{"compound": "ordered Hf0.5Zr0.5O2", "space_group": "Pmmn", "system": "[100], [001] shear strain component = +6.75%", "method": "GW (G0W0 from PBE)", "calculated band gap [eV]": 5.85}
{"compound": "Pb2HfSnO6", "space_group": "P4/mmm", "method": "DFT-LDA", "volume [Å³/atom]": 13.5}
{"compound": "PtSSe", "system": "two-dimensional (2D) nanosheet, in-plane εxx = εyy = +1.2%", "method": "DFT (PBEsol)", "energy relative to the unstrained cell [meV/atom]": 3.336, "mean in-plane stress, positive in tension [N/m]": 1.206}
{"compound": "Ni2MnGe", "space_group": "Fm-3m", "system": "lattice fixed to that of Ni2MnSn", "method": "CHGNet 0.3.0 (machine-learned potential)", "remark": "without LO-TO splitting", "highest zone-center phonon frequency [cm-1]": 108}
{"compound": "ZnRuP2", "space_group": "R3m", "method": "PET-MAD-S 1.6 (machine-learned potential)", "volume [Å³/atom]": 18.7}
{"compound": "hafnia", "space_group": "P-3m1", "method": "HSE06 hybrid DFT", "calculated smallest direct gap [eV]": 6.519, "expt.": "HfO2 (phase not stated): smallest direct gap = 5.9 eV"}
{"compound": "BaSr2P2O8", "space_group": "R-3m", "system": "+4.5% biaxial strain parallel to (0001), zero out-of-plane strain", "method": "RPBE", "calculated band gap [eV]": 4.85}
{"compound": "Bi2OSe2", "space_group": "P4/nmm", "method": "vdW-DF-cx", "volume [Å³/atom]": 24.4}